| formula | space group | case | functional | average volume per atom [Å^3/atom] |
|---|---|---|---|---|
| NiAu(CN)3 | P21/m | - | r2SCAN meta-GGA | 16 |
| Pd3Sn2P2 | R-3m | - | r²SCAN+rVV10 | 18 |
| anti-ThCr2Si2-type BiLa2O2 | - | - | r2SCAN meta-GGA | 24 |
| cubic WTe2 (tungsten ditelluride) | Pa-3, cubic | spin-restricted | r²SCAN+rVV10 | 24 |